Q: What does PBEsol+D3 give for monoclinic BiSb₃S₄Te₂ (space group Cm) (remark: doubtful: it includes the strain energy of another functional's geometry)?
A: The formation energy is -0.27 eV per atom.